DFT results

orthorhombic W2MoS9 (Cmmm, #65), 4 GPa / GFN1-xTB (tight binding) / density of states within about 0.4 eV of the Fermi energy 0.302 states/eV per atom
trigonal ReMo2NbS8 (P3m1, #156), (0001) biaxial strain, ε = -1.5% / DFT-LDA / density of states within about 0.4 eV of the Fermi energy 0.403 states/eV per atom